r²SCAN on r²SCAN+rVV10 geometries predicts that intact adsorbed SiH2(NMe2)2 on pristine NiAl(110) (coverage 1.08 per nm²) has a work function with the adsorbate of 3.32 eV.
r²SCAN on r²SCAN+rVV10 geometries gives intact adsorbed acetone on (0001) face of ruthenium with 25% of its hcp hollows filled by oxygen in a 2×2 superstructure (coverage 0.99 per nm²) a work function with the adsorbate of 3.82 eV.
r²SCAN on r²SCAN+rVV10 geometries gives intact adsorbed Hf(OMe)4 on bare W(110) slab (coverage 0.88 per nm²) a work function with the adsorbate of 3.74 eV.
r²SCAN on r²SCAN+rVV10 geometries gives the adsorbed product of the step N-H* + TiCl4 → N-TiCl3* + HCl on TiN(111), with a full layer of NH in the places of the next N (coverage 1.08 per nm²) (remark: an idealized termination; the product may have lower forms) a work function with the adsorbate of 5.38 eV.